Simulation summary

orthorhombic LuNbO$_3$ [Pnma] | r2SCAN+rVV10 | D$_{calc}$: 8.84 g/cm^3 | E$_{hull}$ (compound itself excluded from the hull): 241 meV/atom | cohesive energy: 7.01 eV per atom
perovskite calcium titanate [Pnma] | r2SCAN meta-GGA | D$_{calc}$: 4.05 g/cm^3 | E$_{hull}$ (compound itself excluded from the hull): -32 meV/atom | cohesive energy: 6.51 eV per atom [expt.: density 4.044 g/cm³ (perovskite, orthorhombic Pbnm, from unit cell)]